{"compound": "TiAl3", "space_group": "I4/mmm", "system": "Pd migration by the vacancy mechanism, on Al's site, paired with a vacancy of Al", "method": "r²SCAN", "QTAIM (Bader) net atomic charge of Pd at the saddle point [e]": -1.47, "local magnetic moment on Pd in the transition state [μB]": 0.0, "V_rel (saddle point) [Å^3]": -3.4, "shortest Pd–Al separation in the transition-state geometry [Å]": 2.58, "shortest Pd–Ti separation in the transition-state geometry [Å]": 2.65}